Computed values

a-InGaZnO4 cooled at a rate of 270 × 10¹² K/s, mean spectrum of 8 random O atoms, defect-free, quenched sample 7, 1 eV broadening, energy scale calibrated to ZnO's measured peak
functional: LAK with a full core hole on r²SCAN geometries
remark: not checked against measurements; a learned potential made the glass
O K-edge peak absorption cross section (single peak): 0.94 Mb